Calculations on Mg4CuGa in I422 with HSE yield a volume of 19.4 Å³/atom.
With r²SCAN, we obtain for Ba3Sc2Cu2O5S2 in I4/mmm (uniaxial [001] strain of -2.25%) a volume of 16.5 Å³/atom.